Task: estimate the r²SCAN+rVV10 result for K3CdBr5 [I4/mcm].
Answer: mean electron effective mass 0.47 electron masses

Q: What does r²SCAN+U give for MnNbVO6 [Pca2_1]?
A: The nearest neighbours (V–O) is 1.68 Å, the nearest neighbours (Nb–O) is 1.81 Å and the nearest neighbours (Mn–O) is 2.10 Å.

Q: What does r²SCAN give for KTlCO3 [C2/c]?
A: The formation energy is -1.56 eV per atom.

Q: What does r²SCAN give for Fe2Al [I4/mmm]?
A: The unscreened plasma energy of free electrons is 6.33 eV, the least unscreened plasma energy over polarisations is 6.07 eV, the lowest plasmon is 18.32 eV, the plasmonic quality −ε1/ε2 at 633 nm is 0.21, the sunlight absorbed by an opaque piece is 38 % and the daylight through a 10 nm film is 30 %.

Task: estimate the r²SCAN result for the 193Ir Mössbauer spectrum of Mn2IrSi [F-43m].
Answer: isomer shift against Ir metal (Ir) 0.21 mm/s

Q: What does r²SCAN give for Rb2AmO4 [I4/mmm]?
A: The mean Bader basin volume (Rb) is 25.8 Å³, the mean Bader basin volume (Am) is 13.6 Å³ and the mean Bader basin volume (O) is 15.8 Å³.

Task: estimate the r²SCAN result for Gd2MgGe2 [P4/mbm].
Answer: electrons per atom (filled shells, Ge 4p) 3.2 and band centre from the Fermi level (filled shells, Ge 4p) -2.51 eV

Q: What does r²SCAN give for BaCa2Al9 [R-3m] (remark: metallic, and in good metals electrons carry most of the heat)?
A: The bulk over shear modulus is 1.73, the longitudinal sound speed is 5.95 km/s, the transverse sound speed is 3.40 km/s, the mean sound speed is 3.77 km/s, the Debye temperature is 405 K and the minimum lattice thermal conductivity is 0.92 W/(m K).

Q: What does r²SCAN give for PtCuAuIn [I-4m2]?
A: The resistivity times mean free path along worst axis is 13.2 ×10⁻¹⁶ Ω m².

Q: What does r²SCAN+rVV10 give for C18H14ClP [P-1]?
A: The distance to the next valence band is 0.01 eV.

Task: estimate the r²SCAN+rVV10 result for BaAu2Br8 [I422].
Answer: distance to the next valence band 0.00 eV

Q: What does r²SCAN give for VPt8 [I4/mmm]?
A: The interband ε2 (0.5 eV) is 112, the interband ε2 (0.75 eV) is 91, the interband ε2 (1 eV) is 105, the interband ε2 (1.25 eV) is 73, the interband ε2 (1.5 eV) is 56 and the interband ε2 (2 eV) is 30.

Task: estimate the r²SCAN+rVV10 shifted to the HSE06 gap result for ordered CaSe0.75S0.25 [P4/mmm].
Answer: refractive index at long wavelengths 2.22, electronic permittivity 4.94, refractive index at 589 nm 2.32, birefringence at long wavelengths 0.001, birefringence at 589 nm 0.002 and Abbe number 16

Task: estimate the r²SCAN result for ZrTaCu [P4/nmm].
Answer: mean Bader basin volume (Zr) 15.4 Å³, mean Bader basin volume (Ta) 20.5 Å³ and mean Bader basin volume (Cu) 16.6 Å³

Task: estimate the r²SCAN+rVV10 result for C18H15AlCl3P [P-1].
Answer: volume 11.8 Å³ per atom

Task: estimate the r²SCAN+U result for NaCrGe2O6 [C2/c].
Answer: electron mass (at 7° from a) 1.5 m_e, electron mass (along b) 2.1 m_e and electron mass (at 7° from the normal to the ab plane) 4.5 m_e